Simulation summary

Formula	Symmetry	System	Method	Remark	Formation energy [eV/atom]	expt.
ordered Ta0.25Nb0.75C	No. 25	-	MACE-MPA-0 (machine-learned potential)	-	-0.43	-
ordered Hf0.5Ti0.5SeTe	-	sheet	PBEsol	doubtful: it includes the strain energy of another functional's geometry	-0.93	-
PbSi4C5	No. 119	-	PET-OMat-S (machine-learned potential)	-	0.19	-
BiSn	No. 166	-	r2SCAN	-	0.27	-
Sn2Ge5C	No. 156	-	PBEsol	-	0.48	-
Mg2SiO4	No. 164	initialized in the P-3m1 phase	PBE+D4	doubtful: it includes the strain energy of another functional's geometry	-2.78	Mg2SiO4 (forsterite, Pnma): formation enthalpy = -2174.4 kJ/mol, or -3.2194 eV/atom (298 K, assessed for consistency with phase equilibria)
PbGe4Si7	Cm	-	PBEsol	-	0.12	-
In3Se2S	Cm	-	PET-OMAD-S+D3(BJ) (machine-learned potential)	-	-0.48	-